First-principles data

We ran r2SCAN+rVV10 on the reaction LaCp3 → C15H14La* + H* (by C-H scission; LaCp3 = tris(cyclopentadienyl)lanthanum) at a full inhibitor layer of aniline (bound by aniline → C6H6N* + ½ H2; 2.7 per nm²), less one molecule per cell, on pristine W(110) (in-plane cell area 1.48 nm²) and found that its Bader charge of the reacting W atom at the transition state is 0.26 e, its Bader charge of the reacting C atom at the transition state is -0.52 e and its Bader charge of the reacting H atom at the transition state is -0.21 e.